* KTaO$_{3}$ in Pm$\bar{3}$m, no. 221, +1.5% (001) biaxial strain, out-of-plane dimension fixed: DFT-PBEsol energy relative to the unstrained cell 8.558 meV/atom, mean in-plane stress, positive in tension 7.285 GPa
* CaAl2Si2-type BaCd$_{2}$As$_{2}$: DFT-PBEsol shear modulus (Hill average) 28.33 GPa, Young's modulus (Hill average) 71.84 GPa, elastic constant C11 98.89 GPa, elastic constant C12 31.18 GPa, elastic constant C13 29.92 GPa